| Compound | Symmetry | Method | Result |
|---|---|---|---|
| Na5Er4Si4O16F | I-4, tetragonal | r2SCAN meta-GGA | largest electro-optic tensor element rij 0.33 pm/V; maximum electro-optic figure of merit n³r 1.66 pm/V; max. EO figure of merit n³r/εr (εr parallel to the field) 0.13 pm/V |
| Sr3GeO5 | I4cm | r2SCAN meta-GGA | largest electro-optic tensor element rij 4.10 pm/V; maximum electro-optic figure of merit n³r 25.6 pm/V; max. EO figure of merit n³r/εr (εr parallel to the field) 0.93 pm/V |
| BaCa2Y6O12 (barium calcium yttrium oxide) | P-6, hexagonal | r2SCAN meta-GGA | largest electro-optic tensor element rij 0.14 pm/V; maximum electro-optic figure of merit n³r 1.05 pm/V; max. EO figure of merit n³r/εr (εr parallel to the field) 0.05 pm/V |
| TiAuIn intermetallic | F-43m, cubic | r2SCAN meta-GGA | largest electro-optic tensor element rij 0.79 pm/V; maximum electro-optic figure of merit n³r 97.0 pm/V; max. EO figure of merit n³r/εr (εr parallel to the field) 3.33 pm/V; index of refraction (n) 4.973 |